DFT results

Q: What does r2SCAN meta-GGA give for the iron gallium arsenide FeGa$_{3}$As$_{4}$ [P$\bar{4}$m2, tetragonal]?
A: The total magnetic moment per atom is 0.00 μB per atom.

Task: estimate the HSE06 hybrid DFT result for HgSO$_{4}$ (mercuric sulfate) [Cmcm, orthorhombic].
Answer: total magnetic moment per atom 0.00 μB per atom

Q: What does r2SCAN+rVV10 give for ordered Cs$_{2}$TeSe$_{1.5}$S$_{0.5}$ [P1, triclinic]?
A: The total magnetic moment per atom is 0.00 μB per atom.

Q: What does r2SCAN+U give for Cu$_{3}$SiO$_{4}$ [I$\bar{4}$2m, tetragonal]?
A: The total magnetic moment per atom is 0.00 μB per atom.

Task: estimate the r2SCAN meta-GGA result for intermetallic PdBi$_{2}$ [I4/mcm, tetragonal].
Answer: total magnetic moment per atom 0.00 μB per atom

Q: What does vdW-DF3-opt2 give for the palladium rhenium oxide PdRe$_{2}$O$_{8}$ [C222$_{1}$, orthorhombic]?
A: The total magnetic moment per atom is 0.00 μB per atom.

Q: What does r2SCAN+rVV10 give for the magnesium palladium oxide Mg$_{2}$PdO$_{4}$ [Cmmm, orthorhombic]?
A: The total magnetic moment per atom is 0.00 μB per atom.

Q: What does vdW-DF-cx give for Li$_{3}$BC$_{2}$ [C2/m, monoclinic]?
A: The total magnetic moment per atom is 0.00 μB per atom.

Task: estimate the r2SCAN+rVV10 result for AgAlGeSe$_{4}$ [I$\bar{4}$, tetragonal].
Answer: total magnetic moment per atom 0.00 μB per atom

Task: estimate the r2SCAN meta-GGA result for Sr4TiTa3O12 [Im-3m] (remark: the magnetic order is undecided).
Answer: total magnetic moment per atom 0.00 μB per atom

Task: estimate the r2SCAN meta-GGA result for NaGeN [P6$_{3}$mc, hexagonal].
Answer: total magnetic moment per atom 0.00 μB per atom

Task: estimate the r2SCAN+U result for the actinium copper oxide Ac$_{2}$CuO$_{4}$ [I4/mmm, tetragonal].
Answer: total magnetic moment per atom 0.00 μB per atom

Task: estimate the HSE06 hybrid DFT result for the lanthanum scandium chromium telluride LaSc$_{2}$CrTe$_{6}$ [Cmc2$_{1}$, orthorhombic].
Answer: total magnetic moment per atom 0.30 μB per atom

Q: What does r2SCANh give for triclinic tungsten trioxide [P$\bar{1}$, triclinic]?
A: The total magnetic moment per atom is 0.00 μB per atom.

Q: What does r2SCAN+rVV10 give for BeTe (beryllium telluride) [F$\bar{4}$3m, cubic]?
A: The total magnetic moment per atom is 0.00 μB per atom.

Q: What does r2SCAN+rVV10 give for the hafnium niobium telluride Hf$_{2}$Nb$_{2}$Te [P4/nmm, tetragonal]?
A: The total magnetic moment per atom is 0.00 μB per atom.

Task: estimate the r2SCAN+rVV10 result for CuAgAsP$_{3}$ [P2$_{1}$, monoclinic].
Answer: total magnetic moment per atom 0.00 μB per atom

Task: estimate the r2SCAN meta-GGA result for intermetallic AcPb$_{3}$ [Pm$\bar{3}$m, cubic].
Answer: total magnetic moment per atom 0.00 μB per atom

Q: What does HSE06+D3 give for Sn(OH)N [Cmc2$_{1}$, orthorhombic]?
A: The total magnetic moment per atom is 0.00 μB per atom.

Q: What does r2SCAN meta-GGA give for Li3La3Bi4 [I-43d]?
A: The total magnetic moment per atom is 0.00 μB per atom.

Task: estimate the r2SCAN+rVV10 result for the erbium hafnium sulfide Er$_{2}$HfS$_{5}$ [Pbam, orthorhombic] (remark: 4f moments left out).
Answer: total magnetic moment per atom 0.00 μB per atom

Q: What does r2SCAN meta-GGA give for ordered Hf$_{0.25}$Ti$_{0.75}$ [P6$_{3}$/mmc, hexagonal]?
A: The total magnetic moment per atom is 0.00 μB per atom.

Task: estimate the r2SCAN meta-GGA result for Ga12O17(OH) [Cm].
Answer: total magnetic moment per atom 0.00 μB per atom

Q: What does r2SCAN+rVV10 give for orthorhombic germanium monosulfide?
A: The total magnetic moment per atom is 0.00 μB per atom.